## InGaZnO4 (amorphous), O atom (bonded to 2 In and 2 Ga; 2.86 Å from the defect) (the lower in shift of 2 such) at an O vacancy with one H 3.5 Å away (charge -1; as H on metal; the missing O was bonded to 3 In and 1 Zn; the metals nearest to the vacant site are Zn at 1.5 Å, Zn at 1.7 Å, Zn at 1.8 Å, Zn at 2.4 Å and Zn at 3.2 Å)
r²SCAN results
remark: not checked against measurements; a learned potential made the glass; metals trap two of the electrons, and in HSE06 such forms are almost never as stable as charge +1; includes a lasting rearrangement of the glass; without the cell's charged background, about 0.2 eV higher per unit of positive charge; with the core hole its sign may differ
initial-state O 1s binding-energy shift (relative to its element's mean in the defect-free film): -0.08 eV
initial-state O 1s binding-energy shift (relative to the same atom without the defect): -0.06 eV

## SiBr2(ads) → SiBr(ads) + Br(ads) on NbSi2(10-12) (Si termination, Si precoverage 15.6 nm⁻²), 1.53 nm² cell
optB88-vdW//rev-vdW-DF2 results
remark: not checked against measurements; the surface itself rearranges; an adsorbed state may be short-lived; the layer rearranges into a lower form than its reference; the layer has a lower arrangement that the search missed; the layer is metastable
reaction energy (each species adsorbed separately): -0.06 eV

## C in Fd-3m, Mg on C's site next to N on C's site, charge 0, spin 1/2, about Cs symmetry, nucleus: C with 3 C at 1.48 to 1.49 Å and 1 Mg at 1.84 Å, 3.0 Å from the atom with the most spin, mean of 2 alike
PBEsol on HSE06 geometries results
remark: not a gapped ground state in this method
isotropic ¹³C hyperfine coupling a: 14.3 MHz
axial ¹³C hyperfine coupling b (A∥ = a + 2b): 13.9 MHz
net spin on the atom (in its Voronoi cell): 0.115 electrons

## ZrB2 in P6/mmm, Re_{Zr} defect
optB86b-vdW on r²SCAN geometries results
remark: not checked against measurements; may not be converged with the cell's size
solution energy (against bulk Re and bulk Zr): 3.94 eV

## Ru(0001) with hcp-site O at one-quarter-monolayer coverage in a (2×2) arrangement, band of the W-F stretch of F bonded to W (one mode per cell) at the reacting site after the step WF6 → WF5* + F*, 1.0 nm² cell
GGA-PBEsol results
remark: the product may have lower forms
mean length of the stretching bonds: 1.875 Å

## amorphous multicomponent oxide with In, Ga and Zn cations in a mole ratio of 3:1:1, O atom (bonded to 2 In, 1 Ga and 1 Zn; 3.04 Å from the defect) at an O vacancy (charge 0; the missing O was bonded to 1 In and 2 Ga; nearest metals In at 1.4 Å, Ga at 1.8 Å, Ga at 2.3 Å, In at 3.5 Å and In at 3.5 Å)
HSE06 on r²SCAN geometries results
remark: such values missed their lab check; a learned potential made the glass; it may ionize in a larger cell
quadrupole coupling C_Q of ¹⁷O: -2.54 MHz

## scission of surface-bound Ru(CO)3 into surface-bound Ru(CO)2 and CO on the Al/Ru termination of RuAl(110)
RPBE//rev-vdW-DF2 results
remark: this method puts whole depositions too far uphill
reaction energy (each species adsorbed separately): -0.45 eV

## hydroxylated α-cristobalite SiO2(101) (single silanols, 4.9 OH/nm²), C atom (in C12H29HfN3; bonded to H, N and C) of the adsorbed product of the step O-Hf(NEt2)3* + H → O-Hf(NEt2)2(NEtCHMe)* + H2 (earlier: Hf(NEt2)4 binds at O-H and loses NEt2 as HNEt2), coverage 0.61 per nm²
r²SCAN ΔSCF on r²SCAN+rVV10 geometries results
remark: not checked against measurements; the product may have lower forms; about the mean of a spin-split line
core-level C 1s binding-energy shift (relative to C bonded to 2 H, N and C in gaseous Hf(NEt2)4, a mean over 8 such atoms): -0.76 eV
initial-state part of the C 1s shift (relative to C bonded to 2 H, N and C in gaseous Hf(NEt2)4, a mean over 8 such atoms): 0.50 eV
final-state (screening) part of the C 1s shift (relative to C bonded to 2 H, N and C in gaseous Hf(NEt2)4, a mean over 8 such atoms): -1.26 eV

## 3C-SiC in F-43m, Sc_{Si} defect, 3C polytype, charge 0, spin 1/2, about C3v symmetry, nucleus: Sc with 4 C at 2.10 to 2.17 Å, part of the defect, 2.17 Å from the atom with the most spin
PBEsol on HSE06 geometries results
net spin on the atom (in its Voronoi cell): 0.104 electrons

## tetragonal SrTiO3 in I4/mcm, Na on Sr's site next to Sc on Ti's site, charge -1, spin 1/2, about C1 symmetry, nucleus: O with 2 Ti at 2.05 to 2.07 Å, 1 Na at 2.74 Å and 2 Sr at 2.74 to 2.81 Å, with the most spin
HSE results
remark: this charge is never the stable one; some of the distortion may be the host's own
net p spin on the atom (in its PAW sphere): 0.595 electrons

## O-vacancy defect near the HfO2(100) (orthorhombic)/SiO2 (amorphous) interface, 3.0 Å into the orthorhombic HfO2 from interface 1, total charge 0, reaction: among the atoms of the O vacancy + H2, a step that breaks Hf-H and forms Hf-H and Hf-H
HSE results
remark: one path at one site in one model; a more direct path may be much lower; a doubtful saddle; no saddle lies above both ends; not checked against measurements
reverse barrier: 0.58 eV

## ZrCl4 on GaAs(110) with OH on all top Ga sites and H on all top As sites, one per site, coverage 0.74 per nm², reacted: split into ZrCl3 (on O) and Cl (on Ga), 1 Zr-Cl bond opened
HSE06-D3//r²SCAN+rVV10 results
remark: not checked against measurements; the surface is metastable, as it has a lower form; other products may be lower
reactive adsorption energy from the gas (negative if exothermic): -2.25 eV

## BN in F-43m, Mn_{B} defect, charge -1, spin 5/2, about Td symmetry, nucleus: B with 4 N at 1.56 to 1.57 Å, 4.42 Å from the atom with the most spin, mean of 12 alike
DD-PBE0 on HSE06 geometries results
isotropic ¹¹B hyperfine coupling a: 0.03 MHz
axial ¹¹B hyperfine coupling b (A∥ = a + 2b): 0.27 MHz
quadrupole coupling eQVzz/h of ¹¹B: -0.14 MHz
net spin on the atom (in its Voronoi cell): 0.001 electrons

## amorphous In-Ga-Zn oxide (In:Ga:Zn = 5:1:6), Zn atom (with a share of the trapped electrons; neighbours O at 2.08, 2.11 and 2.17 Å; nearest metal Zn at 2.60 Å; 1.56 Å from the defect) at an O vacancy (charge 0; the missing O was bonded to 4 Zn; nearest metals Zn at 1.6 Å, Zn at 1.6 Å, Zn at 1.7 Å, Zn at 2.1 Å and Ga at 3.5 Å)
LAK on r²SCAN geometries results
remark: such values missed their lab check; a learned potential made the glass
quadrupole coupling C_Q of ⁶⁷Zn: 14.7 MHz
field-gradient asymmetry η: 0.51

## extra hydrogen atom in an interstitial position near the SiO2/SiC(1-100) boundary (4H polytype), 1.8 Å into the 4H-SiC from interface 2, bonded to 1 Si at charge +1, bonded to 1 Si at charge -1
HISS results
remark: one site in one model; includes a wider rearrangement of the stack; involves a charge that breaks a bond of the interface's own; the defect moves or rebonds away from this site; the same calculation in HSE06 missed its lab check
transition level above valence band of 4H-SiC (+1/0): 1.12 eV
transition level above valence band of 4H-SiC (0/-1): 2.50 eV

## amorphous Ga-Zn oxide (Ga:Zn = 1:2), O atom (neighbours Ga at 1.86 Å (which has 4 O), Ga at 1.88 Å (4 O), Zn at 2.02 Å (4 O); 3.78 Å from the defect) at an O vacancy (charge 0; the missing O was bonded to 1 Ga and 2 Zn; nearest metals Zn at 1.4 Å, Ga at 1.5 Å, Zn at 2.2 Å, Ga at 3.2 Å and Ga at 3.5 Å), 1 eV broadening, energy scale calibrated to ZnO's measured peak
r²SCAN with a full core hole results
remark: such values missed their lab check; a learned potential made the glass
onset of the O K-edge absorption (where the cross-section reaches 0.25 Mb): 532.71 eV
centroid of the O K-edge absorption (over 528 to 548 eV): 538.66 eV
peak energy of the O K-edge absorption (1st of 2 peaks): 534.3 eV
peak energy of the O K-edge absorption (2nd of 2 peaks): 545.8 eV

## unmodified ZrO2(001) in the monoclinic phase, ordered monolayer of the amine C12H27N (R-NH2 → RNH2*, R = dodecyl)
optB88-vdW on rev-vdW-DF2 geometries results
remark: not checked against measurements; the surface may rebuild to a lower form; a small difference, which magnifies errors; at one density or more, includes a rearrangement of the surface
reaction energy per added molecule (on going from 2.48 to 3.73 per nm², negative if favourable): -2.9 eV

## monoclinic HfO2 in P21/c, Pd_{Hf} defect, charge -1, spin 1/2, about C1 symmetry, nucleus: O with 3 Hf at 2.07 to 2.18 Å and 1 Pd at 2.24 Å, 2.24 Å from the atom with the most spin
HSE results
net p spin on the atom (in its PAW sphere): 0.081 electrons

## the second transition state in the aqueous cleavage of the Ge-Ge bond of Ge(GeH3)2(OH)-GeH3 (a cluster model of germanium) by water (helped by H3PO4), 3 further explicit waters, etchant at 1 mol/L, direct path with no adduct; at this point: 3 H transfers
ωB97M-V/SMD//B3LYP-D4 results
intrinsic atomic orbital charge on the central Ge: 0.88 e
intrinsic atomic orbital charge on the leaving Ge: -0.38 e

## amorphous In-Ga oxide (In:Ga = 2:1), O atom (bonded to 3 In and 1 Ga; to 2 In and 1 Ga without the defect; 2.74 Å from the defect) at an O vacancy with one H 2.6 Å away (charge -1; as H on metal; the missing O was bonded to 2 In and 1 Ga; the metals nearest to the vacant site are In at 1.4 Å, In at 1.9 Å, Ga at 2.2 Å, In at 3.4 Å and In at 3.4 Å)
r²SCAN results
remark: not checked against measurements; a learned potential made the glass; metals trap two of the electrons, and in HSE06 such forms are almost never as stable as charge +1; without the cell's charged background, about 0.2 eV higher per unit of positive charge; with the core hole its sign may differ
initial-state O 1s binding-energy shift (relative to its element's mean in the defect-free film): -0.76 eV
initial-state O 1s binding-energy shift (relative to the same atom without the defect): -0.62 eV

## fluorinated anatase TiO2(001) slab, terminal F density 4.7 nm⁻², etch step *TiF + HCl(g) → *TiF-Cl + H (on 1 O) (HCl splitting its H-Cl bond), 1.28 nm² cell
HSE06-D3(BJ)//r²SCAN+rVV10 results
remark: not checked against measurements; a higher saddle may lie on the way; the saddle covers only a later part of the step; the saddle covers only part of the step
reverse barrier: 0.71 eV

## a Si dangling bond (backed by three N) with added NH2 near the interface of Si3N4 on the polar faces of Al0.25Ga0.75N, 1.0 Å into the amorphous Si3N4 from interface 2, the N face, (000-1), of Al0.25Ga0.75N against Si3N4
HISS results
remark: one site in one model; the site was built around H, so may be tight; a lower structure may be missing; not checked against measurements
passivation reaction energy (negative if exothermic) exchanging atoms with N2 molecules and H2 molecules (Fermi level at mid-gap of Al0.25Ga0.75N): -1.79 eV
passivation reaction energy (negative if exothermic) from NH3, releasing 1/2 H2 (Fermi level at mid-gap of Al0.25Ga0.75N): -0.57 eV

## bilayer of α-In2Se3-type In2S3, upper layer fourfold side up and lower layer fourfold side down, sliding from AbBcA BaCcB to AbBcA CbAaC stacking, sites lettered from the bottom, anions in capitals
rev-vdW-DF2 results
remark: not checked against measurements; a layer's own planes slip at some shifts, so it may keep its form only by symmetry; this method probably binds layers somewhat too strongly
interlayer binding energy: 16.74 meV/Å²

## Ag in Fm-3m, in shear on (001) along [110], other stresses relaxed
r²SCAN results
remark: not checked against measurements; in r2SCAN an instability sets in before the peak
engineering shear strain at the peak stress: 21 %